Simulation summary

When aqueous [Ga(C2H6O7P2)(H2O)4]⁺ (octahedral, singlet, ligand bound by 2 phosphoryl O, protonated at alcohol O and phosphoryl O ×2; ligand, in any protonation state: 1-hydroxyethane-1,1-diphosphonate) is calculated with B3LYP-D4/C-PCM with no outer waters, the bond length from Ga to the ligand's phosphoryl O is 1.953 Å, the shortest Ga–OH2 bond length is 2.016 angstrom and the longest Ga–OH2 bond length is 2.026 angstrom.